CdZn₅S₄Te₂ (space group Cm, No. 8) by PBE+D3(BJ) -> conduction-band effective mass 0.13 m0
InGa₂AlO₆ (space group Cm, No. 8) by DFT (LDA) -> conduction-band effective mass 0.25 m0
As₂Se₃ (space group C2/m, No. 12), 2D sheet, 2 layers by DFT (LDA) -> conduction-band effective mass 0.14 m0
PdSeO₃ (space group P2₁/m, No. 11), 2D sheet, 1 layer by rev-vdW-DF2 -> conduction-band effective mass 1.92 m0
MoW3S12 (space group P4) by rev-vdW-DF2 -> conduction-band effective mass 0.39 m0
CsRbBa₂I₆ (space group Pmn2₁, No. 31) by vdW-DF-C09 (remark: doubtful: the result may have an error that comes from the set-up or the analysis) -> conduction-band effective mass 0.52 m0
Zn5S2Se2Te (space group Imm2) by DFT (r2SCAN) -> conduction-band effective mass 0.15 m0
Cu₆In₃ScGa₂O₁₂ (space group P-31m, No. 162) by DFT (PBEsol) -> conduction-band effective mass 0.50 m0
Mg₄ZnCdO₆ (space group C2/m, No. 12) by DFT (PBEsol) -> conduction-band effective mass 0.28 m0
HfZrS₂Se₂ (space group Cm, No. 8), 2D sheet, 2 layers by DFT (r2SCAN) (remark: doubtful) -> conduction-band effective mass 0.42 m0
Sb2Te3 (space group R-3m), sheet, 3 layers by PBE+D3(BJ) (remark: doubtful: the gap is so narrow that the bands may be inverted) -> conduction-band effective mass 0.09 m0
SrPbLa₄O₈ (space group Amm2, No. 38) by DFT (r2SCAN) -> conduction-band effective mass 1.50 m0
ordered In₀.₅Ga₀.₅Se, 2D sheet by DFT (PBEsol) -> conduction-band effective mass 0.15 m0
4H-CdI₂ by PBEsol+D3(BJ) -> conduction-band effective mass 0.45 m0
Hg₂AlIn₃Se₈ (space group C2, No. 5) by DFT (PBEsol) -> conduction-band effective mass 0.09 m0
Rb2SnBr2I4 (space group Imm2) by DFT (PBE) -> conduction-band effective mass 0.26 m0
BiSbTe₃ (space group P2/m, No. 10) by PBE+D3 (remark: doubtful: the gap is so narrow that the bands may be inverted) -> conduction-band effective mass 0.09 m0
MgPb₄SnSe₆ (space group P2/m, No. 10) by GLLB-SC (remark: doubtful) -> conduction-band effective mass 0.16 m0
Al₆AsP₂Sb₃ (space group Cm, No. 8) by DFT (PBE) -> conduction-band effective mass 0.13 m0
AgAlSeS (space group I2₁2₁2₁, No. 24) by DFT (PBEsol) -> conduction-band effective mass 0.17 m0
GeSiS₂O₂ (space group C2, No. 5) by DFT (PBEsol) -> conduction-band effective mass 0.75 m0
Sc3Al2InN6 (space group C2/m) by DFT (LDA) -> conduction-band effective mass 0.44 m0
AlIn₂Ga₉N₁₂ (space group P31m, No. 157) by DFT (PBEsol) -> conduction-band effective mass 0.15 m0
BAs (space group P3m1, No. 156), 2D sheet, 3 layers by rev-vdW-DF2 -> conduction-band effective mass 0.28 m0